TiSiO₄ (I4̄, tetragonal) was studied in SevenNet-l3i5 (machine-learned potential), where its elastic constant C44 equals 32.28 GPa, its Poisson's ratio (Hill average) equals 0.392, its longitudinal speed of sound in a polycrystal equals 8.590 km/s, its transverse speed of sound in a polycrystal equals 3.625 km/s and its elastic Debye temperature equals 442.4 K. Within MACE-MPA-0 (machine-learned potential), SrCoRuGe₂ (I4̄m2, tetragonal) is found to have an elastic constant C44 of 47.90 GPa, a Poisson's ratio (Hill average) of 0.255, a longitudinal speed of sound in a polycrystal of 4.460 km/s, a transverse speed of sound in a polycrystal of 2.558 km/s and an elastic Debye temperature of 317.2 K. Within PET-MAD-S 1.6 (machine-learned potential), Ga₆AlSb₇ (R3m, rhombohedral) is found to have an elastic constant C44 of 24.04 GPa, a Poisson's ratio (Hill average) of 0.263, a Vickers hardness (empirical estimate) of 4.186 GPa, a longitudinal speed of sound in a polycrystal of 4.028 km/s, a transverse speed of sound in a polycrystal of 2.285 km/s and an elastic Debye temperature of 246.2 K. ordered Sn₀.₁Si₀.₉ (R3m, rhombohedral) was studied in GGA-PBEsol, where its elastic constant C44 equals 45.95 GPa, its Poisson's ratio (Hill average) equals 0.261, its Vickers hardness (empirical estimate) equals 7.236 GPa, its longitudinal speed of sound in a polycrystal equals 7.146 km/s, its transverse speed of sound in a polycrystal equals 4.066 km/s and its elastic Debye temperature equals 485.6 K. ordered Cd₀.₂Hg₀.₂Zn₀.₆Se (R3m, rhombohedral) was studied in PET-OMAD-S (machine-learned potential), where its elastic constant C44 equals 18.67 GPa, its Poisson's ratio (Hill average) equals 0.336, its longitudinal speed of sound in a polycrystal equals 3.718 km/s, its transverse speed of sound in a polycrystal equals 1.849 km/s and its elastic Debye temperature equals 212.0 K. TiSiC₂ (P6₃mc, hexagonal) was studied in PET-OMAD-S (machine-learned potential), where its elastic constant C44 equals 53.00 GPa, its Poisson's ratio (Hill average) equals 0.313, its longitudinal speed of sound in a polycrystal equals 8.928 km/s, its transverse speed of sound in a polycrystal equals 4.656 km/s and its elastic Debye temperature equals 684.4 K. Ag₂ZnSnTe₄ (I4̄2m, tetragonal) was studied in PET-MAD-S 1.6 (machine-learned potential), where its elastic constant C44 equals 21.63 GPa, its Poisson's ratio (Hill average) equals 0.341, its longitudinal speed of sound in a polycrystal equals 3.289 km/s, its transverse speed of sound in a polycrystal equals 1.614 km/s and its elastic Debye temperature equals 169.4 K. Within Stillinger-Weber (force field), ordered Hg₀.₅Zn₀.₅S (P3m1, trigonal) is found to have an elastic constant C44 of 22.94 GPa, a Poisson's ratio (Hill average) of 0.354, a longitudinal speed of sound in a polycrystal of 4.499 km/s, a transverse speed of sound in a polycrystal of 2.139 km/s and an elastic Debye temperature of 254.5 K. Within PET-OMat-S (machine-learned potential), ZrPt₂Ag (P4/mmm, tetragonal) is found to have an elastic constant C44 of 57.44 GPa and a Poisson's ratio (Hill average) of 0.353. Within SevenNet-0 (machine-learned potential), TlIrTe2 (P-3m1) is found to have an elastic constant C44 of 7.41 GPa, a Poisson's ratio (Hill average) of 0.381, a longitudinal speed of sound in a polycrystal of 2.250 km/s, a transverse speed of sound in a polycrystal of 0.988 km/s and an elastic Debye temperature of 108.8 K. GdRhH₆ (R3̄m, rhombohedral) was studied in SevenNet-0 (machine-learned potential), where its elastic constant C44 equals 14.93 GPa, its Poisson's ratio (Hill average) equals 0.371, its longitudinal speed of sound in a polycrystal equals 3.786 km/s, its transverse speed of sound in a polycrystal equals 1.714 km/s and its elastic Debye temperature equals 276.7 K. Within LDA, CaAgSb (P63mc) is found to have an elastic constant C44 of 42.06 GPa, a Poisson's ratio (Hill average) of 0.270, a longitudinal speed of sound in a polycrystal of 4.199 km/s, a transverse speed of sound in a polycrystal of 2.357 km/s and an elastic Debye temperature of 274.5 K. Mg₂CoSn (P6₃/mmc, hexagonal) was studied in SevenNet-0 (machine-learned potential), where its elastic constant C44 equals 39.00 GPa, its Poisson's ratio (Hill average) equals 0.342, its longitudinal speed of sound in a polycrystal equals 5.053 km/s, its transverse speed of sound in a polycrystal equals 2.476 km/s and its elastic Debye temperature equals 314.9 K. Mo₂Cu (I4/mmm, tetragonal) was studied in PET-MAD-S 1.6 (machine-learned potential), where its elastic constant C44 equals 70.64 GPa, its Poisson's ratio (Hill average) equals 0.322, its longitudinal speed of sound in a polycrystal equals 5.755 km/s, its transverse speed of sound in a polycrystal equals 2.950 km/s and its elastic Debye temperature equals 402.3 K. SrFeIrSe₆ (P312, trigonal) was studied in HSE (remark: doubtful), where its elastic constant C44 equals 15.02 GPa, its Poisson's ratio (Hill average) equals 0.340, its longitudinal speed of sound in a polycrystal equals 3.865 km/s, its transverse speed of sound in a polycrystal equals 1.904 km/s and its elastic Debye temperature equals 220.8 K. Within MACE-MPA-0 (machine-learned potential), LaSbO₄ (I4₁/a, tetragonal) is found to have an elastic constant C44 of 33.18 GPa, a Poisson's ratio (Hill average) of 0.396, a longitudinal speed of sound in a polycrystal of 4.964 km/s, a transverse speed of sound in a polycrystal of 2.057 km/s and an elastic Debye temperature of 282.9 K.